Simulation summary

formula & space group & case & functional & remark & result \\
\hline
a single Mn adatom on monolayer WS2 under 1.5% of biaxial tension & - & - & r2SCAN+rVV10 & this method missed its lab check on barriers; may depend on the cell and k-mesh; functionals disagree on its spin & lowest-barrier direction's hop activation energy 0.198 eV \\
Te-doped AlN (P63mc, 6.25% of N sites substituted, 3.0×10²¹ cm⁻³) & - & periodic array of neutral dopants, at the undoped r2SCAN lattice, no spin-orbit coupling & HSE06 on r2SCAN geometries & not checked against measurements; the structure may be peculiar to so small a cell & calculated mean energy of the second-lowest minority-spin impurity band in the gap above the valence band edge 0.90 eV; calculated lowest energy of the second-lowest minority-spin intragap impurity band above the VB edge 0.17 eV; calculated upper edge of the second-lowest minority-channel impurity band within the gap, above the valence-band edge 1.43 eV; occupation of the second minority-spin in-gap impurity band counted up from the lowest 100 %; share of the second-lowest minority-spin impurity band in the gap residing on Te 48 %; fraction of the second-lowest minority-spin in-gap impurity band localized on the neighbors of Te 10 % \\
fluorinated monoclinic HfO₂(-111) with a surface F density of 18.3 × 10¹⁴ cm⁻² & - & Zr atom (bonded to 4 N, and to 2 F of the surface) of intact adsorbed Zr(NMe2)4, coverage 0.76 per nm² & r2SCAN ΔSCF on r2SCAN+rVV10 geometries & not checked against measurements; the surface is metastable, as it has a lower form; a bond of the surface opens; less sure for a transition metal in a compound & ΔE_B(Zr 3d5/2) vs. Zr bonded to 4 N in the free Zr(NMe2)4 molecule 2.58 eV; initial-state part of the Zr 3d5/2 shift (relative to Zr bonded to 4 N in gaseous Zr(NMe2)4) 3.54 eV; final-state (screening) part of the Zr 3d5/2 shift (relative to Zr bonded to 4 N in gaseous Zr(NMe2)4) -0.96 eV \\
amorphous indium-zinc oxide (5:1 In:Zn) & - & In atom (neighbours O at 2.07, 2.13, 2.18 and 2.19 Å; H at 1.86 Å; nearest metal In at 3.18 Å; 1.86 Å from the defect) at an O vacancy holding two H (charge +2; as one H on metal and a hydroxyl; the missing O was bonded to 3 In; nearest metals In at 2.0 Å, In at 2.1 Å, In at 2.3 Å, Zn at 3.4 Å and In at 3.6 Å) & HSE06 ΔSCF on r2SCAN geometries & not checked against measurements; a learned potential made the glass; without the cell's charged background, about 0.2 eV higher per unit of positive charge & In 3d core-level binding energy shift relative to the In average in the defect-free film 0.56 eV \\
Cl atom on the mixed Al/Ni-terminated NiAl(110) surface carrying 12.8 extra Al per nm² & - & 0.94 nm² cell & RPBE//rev-vdW-DF2 & the same calculation in rev-vdW-DF2 missed its lab check on clean surfaces; the surface itself rearranges & ΔE_ads (negative for stable adsorption) -3.64 eV; change in adsorption energy relative to the clean surface (positive = weaker binding) -0.86 eV \\
cubic ordered AlSb₀.₁₂₅As₀.₈₇₅ & F-43m, no. 216 & Bi_Sb, an ordered alloy & r2SCAN with HSE06 band edges & - & only thermodynamically stable charge state 0.00 e \\
CH2CH adsorbed on Al/Rh-terminated RhAl(110) precovered with 15.8 Al per nm² & - & 1.01 nm² cell & r2SCAN+rVV10//rev-vdW-DF2 & the same calculation in rev-vdW-DF2 missed its lab check on clean surfaces; the surface itself rearranges & formation energy relative to CH₄(g) and H₂(g) 2.49 eV; change in adsorption energy relative to the clean surface (positive = weaker binding) 0.33 eV \\
Al(111) (clean surface) & - & Si atom (in C3H9Si; bonded to 3 C, and to Al of the surface) of the adsorbed product of the step SiHMe3 → SiMe3* + H*, coverage 0.91 per nm² & RPBE ΔSCF on r2SCAN+rVV10 geometries & its lab check passed, but had no case like this; the product may have lower forms & BE(Si 2p3/2) relative to the Fermi edge with single-line experimental calibration 99.37 eV \\
a shorted capacitor of polar (Pca21) HfO2 (001) between Ti-ended TiN(111) electrodes & - & 8 cation planes thick, rock-salt TiN strained to fit the film, abrupt single-domain model, polarization counted from cubic fluorite, with 1 O removed for each outermost cation at its top interface, polarized away from the top interface, planes counted from the interface that the polarization points away from & r2SCAN+rVV10 & not checked against measurements & average cation Bader charge in cation layer 1 1.55 e; average cation Bader charge in cation layer 2 2.65 e; average cation Bader charge in cation layer 3 2.66 e; average cation Bader charge in cation layer 4 2.66 e; average cation Bader charge in cation layer 5 2.66 e; average cation Bader charge in cation layer 6 2.65 e \\
volume diffusion of copper in iridium & - & - & r²SCAN & this method missed its lab check & E_m(Cu_Ir–V_Ir) 2.36 eV \\
B1-phase ZnO with Li occupying 8.33% and Y occupying 8.33% of cation sites & - & stress-free, one quasi-random Zn40Li4Y4O48 cell & LDA & the same calculation in HSE06 missed its lab check & calculated E_g (counting any defect levels) 1.6 eV \\
gas-phase abstraction by CH₃ from the nickel aminoalkoxide Ni(dmap)2, yielding Ni(CH₃N(CH₃)CH₂C(CH₃)O)(dmap) and CH₄ & - & dmap: 1-dimethylamino-2-propoxide & ωB97M-V//ωB97X-D3(BJ) & - & Eckart tunneling correction factor for the highest transition state at 100 °C 2.1; Eckart tunneling correction factor for the highest transition state at 200 °C 1.6; Eckart tunneling correction factor for the highest transition state at 300 °C 1.4; Eckart tunneling correction factor for the highest transition state at 400 °C 1.3 \\
(01-12) surface of α-AlF₃ at its hexacoordinate site & - & reaction Al* + 3 F* + 3 NH3(g) → Al vacancy + Al(NH2)3(g) + 3 HF(g) at a top Al atom (originally bonded to 6 F), 1.92 nm² cell & rev-vdW-DF2//r2SCAN+rVV10 & r2SCAN+rVV10 missed its lab check on which materials etch & ΔE_overall per atom removed 7.77 eV \\
4H-silicon carbide & - & V_Si–As_Si center, in its lowest form at each charge & HSE & the spin is unsure; not checked against measurements & defect level E(-1/-2) − E_v, hydrostatic strain with ΔV/V₀ = -1.5% 2.368 eV; defect level E(-1/-2) − E_v, hydrostatic strain with ΔV/V₀ = +1.5% 2.328 eV; thermodynamic transition level ε(-1/-2) relative to the valence band maximum under -2% biaxial strain in the (001) plane 2.341 eV; thermodynamic transition level ε(-1/-2) relative to the valence band maximum under +2% biaxial strain in the (001) plane 2.199 eV; (-1/-2) charge transition level above the VBM at -1% strain under uniaxial stress along [100], most favorable defect orientation 2.279 eV; (-1/-2) charge transition level above the VBM at +1% strain under uniaxial stress along [100], most favorable defect orientation 2.279 eV \\
gaseous GaCl(AsH3) & - & name: (arsine)chlorogallium & binary-encounter-Bethe (BEB) theory on G0W0 levels//ωB97X-D3(BJ) & not checked against measurements & electron energy at which the ionization cross section peaks 61 eV \\
F-terminated amorphous Al₂O₃ (7.2 F nm⁻²) & - & Si atom (bonded to H and 3 C) of intact adsorbed SiHMe3, coverage 0.90 per nm² & r2SCAN on r2SCAN+rVV10 geometries & one small patch, and a learned potential made the glass; the surface is metastable, as it has a lower form & net Bader charge of the silicon atom in the ground state 2.75 e; Bader atomic charge q(Si) in the core-hole final state, hole charge counted 1.79 e; Bader electron gain ΔN of the adsorbate in response to core ionization (overestimates the transferred charge) 0.09 \\
Mo₅Si₃ by thermal ALD from Mo((CH₃)₃CN)2(N(CH₃)₂)2 (first pulse) and SiH₃N(CH₃)₂ (second pulse) on the Si-terminated Mo₅Si₃(110) surface & - & doses: 10 Pa for 2 s then 100 Pa for 10 s, with 5 s purges & a mean-field microkinetic model on rev-vdW-DF2 (worse than guessing on published processes) & this model missed its lab check; growth from the precursor alone may be false; the model has no sink for the precursor's carbon, so any that stays limits growth; no growth of Mo5Si3, with solid SiC favoured; that may be false, as this functional puts deposition too far uphill & net Mo growth per cycle at 100 °C 0.00 atoms/nm²; net Si growth per cycle at 100 °C 0.00 atoms/nm² \\
gas-phase formation of Rh(HCOO)F₅ and HF from RhF₆ and HCOOH by protonolysis & - & - & ωB97X-D3(BJ) & - & transition-state entropy at 298 K and 1 bar (relative to the separated reactants, quartet path, step 1 of 3) -128.7 J/(mol K); zero-point contribution to the transition-state enthalpy (relative to the separated reactants, quartet path, step 1 of 3) -1.6 kJ/mol \\
wurtzite zinc(II) oxide & - & Li_Zn–Li_Zn center, in its lowest form at each charge & DD-r2SCAN & not checked against measurements & P_min (q = 0), lowest principal value of the elastic dipole tensor P_ij (P > 0 for expansion) -1.4 eV; intermediate principal elastic dipole component, charge 0 (sign convention: positive = expansive) 1.9 eV; elastic dipole tensor, max. principal value (q = 0, > 0 for expansion) 5.5 eV \\
Mo(PF3)5 adsorbed on Mo/N-terminated β-Mo2N(001) & - & - & optB88-vdW//rev-vdW-DF2 & the same calculation in rev-vdW-DF2 missed its lab check; some starts fell apart, so it may be short-lived & formation energy relative to Mo(s), HF(g), PH₃(g) and H₂(g) -12.60 eV \\
amorphous oxide with a metal composition of In:Ga:Zn = 3:1:1 & - & O atom (bonded to 2 In and 2 Ga; 3.83 Å from the defect) at an O vacancy holding two H (charge +2; as one H on metal and a hydroxyl; the missing O was bonded to 2 In and 1 Ga; nearest metals Ga at 1.7 Å, In at 2.3 Å, In at 2.9 Å, In at 3.3 Å and Zn at 3.4 Å) & HSE06 on r2SCAN geometries & such values missed their lab check; a learned potential made the glass; includes a lasting rearrangement of the glass & ¹⁷O quadrupolar coupling constant C_Q 3.22 MHz \\
amorphous oxide with a metal composition of In:Ga:Zn = 5:1:6 & - & 30 In atoms, defect-free, quenched sample 5 & LAK on r2SCAN geometries & such values missed their lab check, which had only other elements; a learned potential made the glass & mean absolute C_Q(¹¹⁵In) (all sites) 193 MHz; mean absolute value of C_Q (e²qQ/h) for ¹¹⁵In in the 19 InO5 polyhedra 202 MHz; mean absolute value of C_Q (e²qQ/h) for ¹¹⁵In in the 10 InO6 polyhedra 178 MHz \\
amorphous oxide with a metal composition of In:Ga:Zn = 3:2:1 & - & Zn atom (bonded to 5 O; 3.86 Å from the defect) at interstitial H (charge +1; as a hydroxyl; nearest metals In at 2.3 Å, In at 2.5 Å, In at 2.6 Å, Zn at 2.7 Å and In at 2.8 Å) & LAK on r2SCAN geometries & such values missed their lab check; a learned potential made the glass & ⁶⁷Zn quadrupolar coupling constant C_Q 30.4 MHz \\
Ru(dmpd)2 adsorbed on Ru(10-15) precovered with 5.9 NH per nm² & - & 1.69 nm² cell, dmpd: 2,4-dimethylpentadienyl & rev-vdW-DF2 & this method missed its lab check on clean surfaces; the layer rearranges into a higher form than its reference, and a lower one may exist; the search may have missed a lower arrangement of the layer & ΔE_ads (negative for stable adsorption) -1.74 eV \\
first intermediate along the pathway for aqueous In–P cleavage by HBr in InP modeled as the In(OH)₂(H₂O)-PH₂ cluster & - & 3 further explicit waters, etchant at 1 mol/L, its parts already together, a path on which the metal first binds the new group; at this point: with the bond whole and a new group other than water on the metal & B3LYP-D4/C-PCM & - & In(central)–P(leaving) bond length 2.508 angstrom; new In–Br bond length 2.598 angstrom; angle between the newly bound group and the leaving group at the reaction center 129 degrees \\
substitutional P on an In site near the Al₂O₃/InP(001) interface with In-terminated InP & - & 0.9 Å into the InP from interface 1, the upper cation-terminated (001) face of InP against Al2O3, at a site bonded to 2 O + 2 P & TASK & one site in one model; a metastable level in HSE06; a charge may be bound only by the small cell; the same calculation in HSE06 missed its lab check & thermodynamic charge-state transition energy (+2/+1) from the valence band top of InP 1.48 eV \\
gaseous AsN & - & name: arsenic mononitride & binary-encounter-Bethe (BEB) theory on G0W0 levels//ωB97X-D3(BJ) & not checked against measurements & total electron ionization cross section at 100 eV 5.24 Å²; total electron ionization cross section at 200 eV 4.04 Å²; total electron ionization cross section at 500 eV 2.32 Å²; total electron ionization cross section at 1000 eV 1.39 Å² \\
trigonal ditantalum nitride (Ta₂N) & P-3m1, no. 164 & Mo randomly substituted for Ta, 12.1 per 100 lattice sites, or 18% of the Ta sites & GGA-PBEsol & - & ΔV/V_0 vs. the defect-free crystal with equal site count (uncertainty ≥ 0.5 percentage points) -1.5 % \\
gas-phase dissociative ionization e⁻ + InBr3(SMe2) → InBr3⁺ + Me2S + 2 e⁻ & - & - & CCSD(T)//ωB97X-D3(BJ) & not checked against measurements & 0 K thermochemical threshold energy 11.36 eV \\
ZrN & Fm-3m & Mn on Zr's site at the coherent twin boundary through the cations on (111) & PBEsol on r2SCAN geometries & not checked against measurements; the reference site may not be converged & E_seg at the site nearest the fault plane, negative for binding 0.318 eV; minimum segregation energy among sites near the fault, negative if attractive -0.008 eV \\
rhenium cluster (n = 4) on a bare GaN(10-10) substrate & - & unreacted with the surface & GGA-PBEsol & the same calculation in r2SCAN+rVV10 missed its lab check & energy change on going from the flat-lying to the heaped or upright form 0.44 eV \\
cubic aluminum antimonide (AlSb) & F-43m, no. 216 & substitutional Si on the Al site at the Sb-core 30° Shockley partial, Burgers vector 1/6⟨112⟩, line along ⟨110⟩, glide plane (111), core structure: glide set, with its core atoms paired along the line, one defect per 17.5 Å of line & r²SCAN & this method missed its lab check in Si; the core shifts or is rebuilt, so it depends on the defects' spacing; includes the potential of a charged line, which depends on the cell & E_b to the dislocation (E_b > 0 attractive), E_F at midgap, q_core = -1, q_bulk = +1 0.51 eV; E_b to the dislocation (q = +1, E_b > 0 attractive) 0.06 eV; E_b to the dislocation (q = -1, E_b > 0 attractive) 1.61 eV \\